At the r2SCAN+rVV10 level, Cu2NiGeP4 (space group #139) shows a net spin moment of 0.00 μ_B/atom.

According to DFT (r2SCAN), CaSO4 (space group Cm) has a net spin moment of 0.00 μ_B/atom.